ωB97M-V/C-PCM//B3LYP-D4 predicts that Si–N bond cleavage by HF together with H3O⁺ in the silicon nitride cluster model SiF3-NH2 in aqueous solution (3 extra explicit H2O, [preassociated etchant] = 1 M, associative mechanism) (remark: this method missed its lab check; the change with temperature is unreliable; ωB97M-V's Si-N barriers are far below those from measured etch rates) has a per-bond log10 TST rate (rate in s⁻¹) for 1 M preassociated etchant at T = 80 °C of 2.2.
ωB97M-V/C-PCM//B3LYP-D4 predicts that the aqueous oxidation of the Si-Si bond of SiH-Si at a corner of a ten-atom cage cut from silicon and capped with H, as on a (111) face (a cluster model of silicon) by H2O2 (one-step oxidation, [etchant] = 1 M, 3 extra explicit H2O) (remark: this method missed its lab check; the change with temperature is unreliable) has a log10(k_Eyring/s⁻¹) per bond at 80 °C with 1 mol/L etchant of -8.0.
ωB97M-V/C-PCM//B3LYP-D4 predicts that the Ge–O bond-breaking reaction in aqueous HF2⁻ etching of SiGe oxide, modeled by the Ge(OH)2F-OSiH3 cluster (microsolvated by 3 extra waters, 1 mol/L etchant, associative route) (remark: this method missed its lab check; the change with temperature is unreliable) has a log10(k_Eyring/s⁻¹) per bond at 80 °C with 1 mol/L etchant of 7.5.
LC-ωPBE-D3(BJ)/SMD//B3LYP-D4 predicts that the HF pathway for Si–N cleavage of the SiO_xN_y model cluster Si(OSiH3)3-NHSiH3 in water (microsolvated by 3 extra waters, 1 mol/L etchant, associative route) (remark: this method missed its lab check; the change with temperature is unreliable; ωB97M-V's Si-N barriers are far below those from measured etch rates) has a log10(k_Eyring/s⁻¹) per bond at 80 °C with 1 mol/L etchant of 2.3.